Calculated properties

Sc5Ru4Au (space group P4/mmm), (110) surface, 9.1 Å film; r2SCAN-L (remark: doubtful: it includes the strain energy of another functional's geometry); surface energy: 1.80 J/m^2
Au2In6Sn(10-10) surface (space group P-3m1, #164), slab thickness = 4.0 Å; r2SCAN; surface energy: 0.64 J/m^2
AuCuSi2Y(100) surface (space group I-4m2, #119), slab thickness = 10.1 Å; HSEsol (remark: doubtful: it includes the strain energy of another functional's geometry); surface energy: 1.68 J/m^2
LaNi2GeN (space group Cmcm), (100) surface, 3.7 Å film; HSE06 (remark: doubtful: it includes the strain energy of another functional's geometry); surface energy: 1.32 J/m^2
Hg2MgTe3(100) surface (space group Cmc21, #36), slab thickness = 13.7 Å; TM (remark: doubtful: it includes the strain energy of another functional's geometry); surface energy: 0.14 J/m^2
Cu4GaTe5 (space group R3m), (11-20) surface, 8.3 Å film; HSE06 (remark: doubtful: it includes the strain energy of another functional's geometry); surface energy: 0.28 J/m^2
NbO4Rh(001) surface (space group P2/c, #13), slab thickness = 10.2 Å; r2SCAN+D3(BJ); surface energy: 1.82 J/m^2
AgZn4(110) surface (space group C2/m, #12), slab thickness = 10.5 Å; PBEsol; surface energy: 0.94 J/m^2
Al2Au6Cu(001) surface (space group Fmmm, #69), slab thickness = 12.4 Å; HSE06 (remark: doubtful: it includes the strain energy of another functional's geometry); surface energy: 1.03 J/m^2
AgAuSc(110) surface (space group I4mm, #107), slab thickness = 9.9 Å; r2SCAN+SOC (remark: doubtful: it includes the strain energy of another functional's geometry); surface energy: 1.23 J/m^2
Pt5Rh2(001) surface (space group C2/m, #12), slab thickness = 12.2 Å; PET-OMat-S (machine-learned potential); surface energy: 2.09 J/m^2
MoInO4 (space group Cmmm), (010) surface, 13.6 Å film; vdW-DF-C09 (remark: doubtful: it includes the strain energy of another functional's geometry); surface energy: 0.84 J/m^2
O3OsSr(001) surface (space group C2/m, #12), slab thickness = 16.4 Å; LDA (remark: doubtful: it includes the strain energy of another functional's geometry); surface energy: 1.23 J/m^2
AgPdSn4(101) surface (space group P4/mmm, #123), slab thickness = 11.4 Å; r2SCAN+SOC (remark: doubtful: it includes the strain energy of another functional's geometry); surface energy: 0.51 J/m^2
CrW2(001) surface (space group Cmcm, #63), slab thickness = 8.7 Å; MS-PBEl (remark: doubtful: it includes the strain energy of another functional's geometry); surface energy: 3.47 J/m^2
F4Tl2Zn(100) surface (space group I4/mmm, #139), slab thickness = 10.3 Å; HSE06; surface energy: 0.26 J/m^2